Computed values

| Crystal | System | Theory | Remark | Activation barrier for the back reaction starting from separately adsorbed products [eV] |
|---|---|---|---|---|
| the reaction Si3H8* → SiH3SiHSiH3* + H* on Si-terminated CoSi2(111) precovered with 2.7 Me-amd per nm² | 1.49 nm² cell, Me-amd: N,N'-dimethylacetamidinate | r2SCAN+rVV10//rev-vdW-DF2 | the same calculation in rev-vdW-DF2 missed its lab check on clean surfaces' barriers; the layer rearranges into a lower form than its reference; the layer has a lower arrangement that the search missed; the surface itself rearranges; the layer rearranges into a higher form than its reference, and a lower one may exist | 1.68 |